{"formula": "H3PO4-mediated Al–P bond scission in the AlP model cluster AlCl2(H2O)-PH2 in water", "case": "3 further explicit waters, etchant at 1 mol/L, a path on which the metal first binds the new group", "xc": "B3LYP-D4/C-PCM", "remark": "this method missed its lab check; the vibrations don't confirm a saddle; the metal has fewer neighbors than in many solids, so may react far more easily than its film; the metal may hold too few waters; ωB97M-V's barriers on metals are below measured ones", "Gibbs energy rise at 25 °C (between the two points that set ωB97M-V's barrier) [kJ/mol]": 36.6}
{"formula": "H3PO4-driven scission of the Ge–O bond of Ge(GeH3)2(OH)–OGeH3, a cluster model of native germanium oxide, in aqueous solution", "case": "3 further explicit waters, etchant at 1 mol/L, associative path", "xc": "B3LYP-D4/C-PCM", "remark": "this method missed its lab check", "Gibbs energy rise at 25 °C (between the two points that set ωB97M-V's barrier) [kJ/mol]": 25.0}
{"formula": "the aqueous cleavage of the Nb-O bond of NbO(OH)2-ONbO(OH)2 (a cluster model of Nb2O5) by OH⁻", "case": "3 further explicit waters, etchant at 1 mol/L, hydrolysis", "xc": "B3LYP-D4/C-PCM", "remark": "this method missed its lab check; rough, as its top isn't a saddle; the metal has fewer neighbors than in many solids, so may react far more easily than its film; the metal may hold too few waters; ωB97M-V's barriers on metals are below measured ones; forms with a further bridge, which can be much lower, were left out", "Gibbs energy rise at 25 °C (between the two points that set ωB97M-V's barrier) [kJ/mol]": 31.3}
{"formula": "Si-N bond-breaking reaction in wet etching of silicon nitride by aqueous H3PO4 plus H3O⁺ (cluster model Si(NHSiH3)F2-NHSiH3)", "case": "3 further explicit waters, etchant at 1 mol/L, its parts already together, associative path", "xc": "B3LYP-D4/C-PCM", "remark": "this method missed its lab check; ωB97M-V's Si-N barriers are far below those from measured etch rates", "Gibbs energy rise at 25 °C (between the two points that set ωB97M-V's barrier) [kJ/mol]": 41.8}